With r²SCAN, we obtain for Sc4C3 (space group I-43d) a proportion of κ_lat remaining with grain-boundary scattering in 50 nm grains at 300 K (r²SCAN meta-GGA) of 68.7 %.